Calculated properties

| crystal | space group | system | functional | result |
|---|---|---|---|---|
| InGa4N5 | Imm2, No. 44 | As replacing N (next to 2 Ga and 2 In), 1 in every 15 substituted | LDA | theoretical E_LUMO − E_HOMO 0.163 eV |
| PtRhNiAl3 | I4/mmm, No. 139 | - | r2SCAN | Debye temperature from elastic constants 429.5 K |
| Fe2Pt5Ni3 | P4/mmm, No. 123 | - | HSE06 | net magnetization 1.2 Bohr magnetons per atom |
| ScInSnF6 | P3, No. 143 | 2D sheet, thickness 1 layer | HSE06 | theoretical min. direct gap 5.020 eV |